DFT results

Formula; System; Functional; Remark; avg. energy of the Y d level in the CB (vs. VBM) [eV]; Conduction-band Y d-level bottom (VBM set to zero) [eV]; Y d-level top in the CB (relative to VBM) [eV]; Occupancy of the Y d level in the conduction band [%]; Y site-projected character of the CB-resonant Y d state [%]
hexagonal AlN (P63mc) with Y substituting for 2.78% of the Al atoms (1.3×10²¹ cm⁻³); periodic array of neutral dopants, at the undoped r2SCAN lattice, no spin-orbit coupling; LAK on r²SCAN geometries; not checked against measurements; 6.21; 5.79; 6.83; 0.0; 49
GaAs (F-43m) with Y replacing 1.56% of the Ga atoms (3.4×10²⁰ cm⁻³); periodic array of neutral dopants, at the undoped r2SCAN lattice, no spin-orbit coupling; LAK on r²SCAN geometries; not checked against measurements; 2.39; 2.06; 2.62; 0.0; 35